First-principles data

ordered Tl2PtSTe0.5Se0.5 (Cm) by PBEsol -> calculated density 9.675 g/cm^3, average nearest-neighbour interatomic distance 2.705 Å, a-axis lattice constant 8.267 Å, b-axis lattice constant 9.337 Å, c 7.333 Å, interaxial angle β in the conventional cell 116.3 deg
Pd3Si2 (P-3m1) by r2SCAN -> calculated density 8.326 g/cm^3, average nearest-neighbour interatomic distance 2.482 Å, a-axis lattice constant 4.099 Å, c 5.146 Å, average distance from the Pd site to the atoms in its nearest-neighbour shell 2.738 Å
CuSiP2 (I-42d) by r2SCAN -> calculated density 3.597 g/cm^3, average nearest-neighbour interatomic distance 2.256 Å, a-axis lattice constant 5.260 Å, c 10.25 Å, average distance from the Cu site to its 4 nearest neighbors 2.255 Å
YAgSSe (Cmm2) by r2SCAN -> calculated density 5.509 g/cm^3, average nearest-neighbour interatomic distance 2.681 Å, a-axis lattice constant 9.186 Å, b-axis lattice constant 9.683 Å, c 4.172 Å, min. NN distance for Ag 2.636 Å
Nb6InBi intermetallic (Pm-3) by r2SCAN -> calculated density 9.634 g/cm^3, average nearest-neighbour interatomic distance 2.742 Å, a-axis lattice constant 5.336 Å, In–neighbour distance averaged over the 12 closest atoms 2.984 Å, Bi–neighbour distance averaged over the 12 closest atoms 2.981 Å
BaLuO6Cl (P312) by r2SCAN -> calculated density 5.545 g/cm^3, average nearest-neighbour interatomic distance 1.853 Å, a-axis lattice constant 5.304 Å, c 5.455 Å, average distance from the Cl site to its 6 nearest neighbors 1.687 Å
AlGaSTe2 (Cc) by r2SCAN -> calculated density 4.330 g/cm^3, average nearest-neighbour interatomic distance 2.385 Å, a-axis lattice constant 7.213 Å, b-axis lattice constant 12.04 Å, c 7.215 Å, interaxial angle β in the conventional cell 109.9 deg
La4As3Sb (Cmmm) by PBEsol -> calculated density 6.296 g/cm^3, average nearest-neighbour interatomic distance 3.068 Å, a-axis lattice constant 8.773 Å, b-axis lattice constant 12.40 Å, c 4.376 Å, average distance from the La site to its 6 nearest neighbors 3.099 Å